DFT results

We ran r²SCAN on PdNi<sub>5</sub>Hf<sub>3</sub>Mg<sub>3</sub> [Cmm2] and found that its heat of formation is -0.37 eV/atom.
We ran TM on ordered In<sub>0.2</sub>Ga<sub>0.2</sub>Al<sub>0.6</sub>Sb [Imm2] and found that its directionally averaged hole effective mass (harmonic mean) is 0.160 m₀.
We ran r2SCAN+rVV10 on Ga<sub>3</sub>In<sub>3</sub>As<sub>2</sub>Sb<sub>4</sub> [P3m1] (remark: doubtful: it includes the strain energy of another functional's geometry) and found that its heat of formation is -0.21 eV/atom.
When ZnKRbO<sub>2</sub> [I4mm] is calculated with PET-MAD-S 1.6 (machine-learned potential), the arithmetic mean of the Voigt and Reuss shear moduli is 9.90 GPa, the VRH Young's modulus is 27.00 GPa, the elastic tensor component C<sub>11</sub> is 44.99 GPa, the elastic tensor component C<sub>12</sub> is 20.59 GPa, the elastic tensor component C<sub>13</sub> is 24.10 GPa and the elastic tensor component C<sub>33</sub> is 80.49 GPa.
We ran optPBE-vdW on ordered SnS<sub>1.5</sub>Te<sub>0.25</sub>Se<sub>0.25</sub> [P3m1] and found that its heat of formation is -0.41 eV/atom.
We ran GGA-PBEsol on WGe2 [I4/mmm] (+1% uniaxial strain along [110]) and found that its calculated band gap is 0.00 eV.
When Gd2S3-type Y<sub>2</sub>O<sub>3</sub> [Pnma] is calculated with WC, the calculated band gap is 2.70 eV. In the lab, Y2O3 (Ia-3) shows a band gap of 5.6 eV (approximate value).
When Ga<sub>2</sub>In<sub>2</sub>NSb<sub>3</sub> [P3m1] (applied [11-20]–[0001] shear of +1.2%) is calculated with LDA, the D(E) averaged from about 0.2 eV below to about 0.2 eV above E<sub>F</sub> is 0.188 states/eV per atom, the ΔE vs. the undeformed cell is 0.262 meV atom⁻¹ and the shear stress σ<sub>s</sub> is 0.274 GPa.
We ran r²SCAN on AlCuC<sub>4</sub>N<sub>4</sub> [P-43m] and found that its low-frequency dielectric constant is 3.4.
We ran GGA-PBEsol on Al<sub>3</sub>Cu [Pmmn] and found that its electron-phonon coupling constant λ is 0.353 and its mean free path of electrons at 300 K is 18.04 nm.
When LaNaTe<sub>2</sub> [R-3m] is calculated with TM, the volume per atom is 33.4 Å³/atom.
When Cl2 F4 K2 Ti1 [C2/m, monoclinic] is calculated with LDA, the heat of formation is -2.99 eV/atom.